First-principles data

| Crystal | Symmetry | System | measured | Functional | Total magnetic moment per atom [μ_B/atom] |
|---|---|---|---|---|---|
| Ca2VO4 | I4/mmm | on the lattice of Sr2VO4 | - | DFT (LDA) | 0.1 |
| Cr₂MgO₅ | Cmcm, No. 63 | - | - | HISS | 0.5 |
| corundum-type vanadium sesquioxide | - | -1.2% biaxial strain parallel to (101̄0) | - | DFT-HSE06 | 0.8 |
| CuGeF₆ | P1̄, No. 2 | -0.5% biaxial strain parallel to (001) | - | DFT-PBEsol | 0.1 |
| Mn₄Pd₃Pt | I4/mmm, No. 139 | uniaxial strain ∥ [100]: -3.6% | - | DFT-r2SCAN | 0.0 |
| MnCo2Al | Fm-3m | - | saturation moment per atom = 1 μB | OFR2 | 1.0 |
| cesium hexafluoroosmate(V) (CsOsF₆) | R3̄m, No. 166 | at the lattice parameters of FrOsF₆ | - | optB86b-vdW | 0.4 |
| Cu2MnGeSe4 | I-42m | - | - | SCAN | 0.6 |